Computed values

Fe5Co4 (I4/mmm), dilute Pd solute | r2SCAN meta-GGA | heat of solution of Pd: 0.38 eV | heat of solution of Pd at saturation: 0.56 eV | change of volume by one atom of Pd: 5.0 Å³
trigonal diniobium carbide (Nb₂C) (P3̄m1), isolated Pd solute atom | r2SCAN meta-GGA | heat of solution of Pd: 1.70 eV | heat of solution of Pd at saturation: 2.23 eV | change of volume by one atom of Pd: -2.7 Å³
ScZr5N6 (C2/m), dilute Pd solute | r2SCAN meta-GGA | heat of solution of Pd: 1.48 eV | heat of solution of Pd at saturation: 1.65 eV | change of volume by one atom of Pd: 2.7 Å³
rhombohedral CoNiSi₄ (R3̄m), isolated Pd solute atom | r2SCAN meta-GGA | heat of solution of Pd: -0.43 eV | heat of solution of Pd at saturation: 0.60 eV | change of volume by one atom of Pd: 7.8 Å³
monoclinic ScHf₅N₄ (C2/m), isolated Pd solute atom | r2SCAN meta-GGA | heat of solution of Pd: 1.30 eV | heat of solution of Pd at saturation: 2.84 eV | change of volume by one atom of Pd: -0.8 Å³
V9Fe3Ga4 (Pm), dilute Pd solute | r2SCAN meta-GGA | heat of solution of Pd: -0.65 eV | heat of solution of Pd at saturation: 0.32 eV | change of volume by one atom of Pd: 2.5 Å³
orthorhombic Hf₄SiC₂ (Cmcm), isolated Pd solute atom | r2SCAN meta-GGA | heat of solution of Pd: -0.57 eV | heat of solution of Pd at saturation: 0.52 eV | change of volume by one atom of Pd: 3.4 Å³
tetragonal Ti₈CN₄ (P4̄m2), isolated Pd solute atom | r2SCAN meta-GGA | heat of solution of Pd: 1.49 eV | heat of solution of Pd at saturation: 2.36 eV | change of volume by one atom of Pd: 1.1 Å³
rhombohedral Zr₃C (R3̄m), isolated Pd solute atom | r2SCAN meta-GGA | heat of solution of Pd: -0.74 eV | heat of solution of Pd at saturation: 0.74 eV | change of volume by one atom of Pd: -8.1 Å³
monoclinic Fe₃Co₇ (C2/m), isolated Pd solute atom | r2SCAN meta-GGA | heat of solution of Pd: 0.22 eV | heat of solution of Pd at saturation: 0.30 eV | change of volume by one atom of Pd: 4.0 Å³
tetragonal MnFeCo₂ (P4/mmm), isolated Pd solute atom | r2SCAN meta-GGA | heat of solution of Pd: -0.11 eV | heat of solution of Pd at saturation: 0.67 eV | change of volume by one atom of Pd: 7.6 Å³
hexagonal Ru₇B₃ (P6₃mc), isolated Pd solute atom | r2SCAN meta-GGA | heat of solution of Pd: 0.37 eV | heat of solution of Pd at saturation: 0.50 eV | change of volume by one atom of Pd: 1.1 Å³
monoclinic Fe₅Co₄Ge (C2/m), isolated Pd solute atom | r2SCAN meta-GGA | heat of solution of Pd: -0.01 eV | heat of solution of Pd at saturation: 0.80 eV | change of volume by one atom of Pd: 6.4 Å³